Calculated properties

Crystal	Symmetry	Case	expt.	Functional	Result
Cu2CdSiS4	I-42m	-	Cu2CdSiS4 (low-temperature, orthorhombic, Pmn21): density 4.2621 g/cm³ (X-ray density); Cu2CdSiS4 (orthorhombic, Pmn21): band gap 2.45 eV; Cu2CdSiS4 (wurtz-stannite, Pmn21): band gap 2.45 eV (300 K, indirect)	HSE06	calculated least direct gap 2.30 eV; calculated band gap with spin-orbit coupling 2.29 eV; density 4.23 g/cm³; energy above competing phases -28 meV/atom
TiNbO3(PO4)	Pc	-	-	HSE06	calculated least direct gap 4.10 eV
AgCuGaBS4	P2221	-	-	HSE06	calculated least direct gap 2.83 eV
KFeSi3O8	P-1	-	density 2.712 g/cm³ (microcline type, single crystal)	r2SCANh	calculated least direct gap 4.37 eV; density 2.71 g/cm³; energy above competing phases -21 meV/atom
hexagonal MgZr₃Sn₃O₁₃	P6₃	-	-	HSE06	calculated least direct gap 5.34 eV; calculated band gap with spin-orbit coupling 5.33 eV; density 5.90 g/cm³; energy above competing phases 87 meV/atom
KSrSb	F-43m	-	-	HSE06	calculated least direct gap 2.16 eV; calculated band gap with spin-orbit coupling 1.84 eV
calcite-type AlBO₃	-	-	-	r2SCANh	calculated least direct gap 7.97 eV; density 3.63 g/cm³; energy above competing phases 2 meV/atom
hexagonal KB₄CN₃	P6₃/mmc	-	-	HSE06	calculated least direct gap 2.53 eV
tetragonal Hg₂SnS₄	I4̄	-	-	HSE06	calculated least direct gap 1.65 eV
Li3Zn2SbO6	C2/m	-	-	HSE06	calculated least direct gap 4.75 eV
orthorhombic RaSi₅PN₉	Pmn2₁	-	-	HSE06	calculated least direct gap 4.87 eV; calculated band gap with spin-orbit coupling 4.71 eV
orthorhombic Sn₃GeSe₄	Pmc2₁	nonmagnetic calculation	-	r2SCAN+rVV10	calculated least direct gap 1.08 eV
tetragonal HfZrO₄	P4̄m2	-	-	HSE06	calculated least direct gap 6.06 eV
rhombohedral KPbBiTeO₆	R3̄	-	-	r2SCANh	calculated least direct gap 4.01 eV; calculated band gap with spin-orbit coupling 3.88 eV; density 6.59 g/cm³; energy above competing phases 18 meV/atom
orthorhombic CaTa₂O₄	Pmm2	-	-	HSE06	calculated least direct gap 2.63 eV; calculated band gap with spin-orbit coupling 2.05 eV
tetragonal Na₂CuSbSe₄	I4̄2m	-	-	r2SCAN+rVV10	calculated least direct gap 0.46 eV
orthorhombic RbSnBr₃	Pnma	-	-	HSE06+D3	calculated least direct gap 1.56 eV; calculated band gap with spin-orbit coupling 1.34 eV; density 4.18 g/cm³; energy above competing phases 20 meV/atom
monoclinic In₂P₂Se₃S₅	P2	-	-	HSE06+D3	calculated least direct gap 3.00 eV; calculated band gap with spin-orbit coupling 2.74 eV; density 3.91 g/cm³; energy above competing phases 26 meV/atom
Ac4PoTe5	Pmc21	-	-	HSE06	calculated least direct gap 0.91 eV; calculated band gap with spin-orbit coupling 0.58 eV
Y2Si2O7	Pnma	-	-	HSE06	calculated least direct gap 7.02 eV; calculated band gap with spin-orbit coupling 7.02 eV
orthorhombic ZnTe	Pnnm	-	ZnTe (cubic, F-43m): band gap 2.25 eV (300 K)	r2SCAN+rVV10	calculated least direct gap 1.93 eV
triclinic AlTi₃O₈	P1̄	-	-	r2SCAN+U	calculated least direct gap 0.56 eV
rhombohedral HgCd₄S₅	R3m	-	HgCd4S5 (phase not stated): density 5.492 g/cm³ (orthorhombic, calculated from X-ray cell)	HSE06+D3	calculated least direct gap 1.58 eV; density 5.48 g/cm³; energy above competing phases 4 meV/atom
orthorhombic OsAsP	Pmn2₁	-	-	HSE06	calculated least direct gap 1.69 eV; calculated band gap with spin-orbit coupling 0.99 eV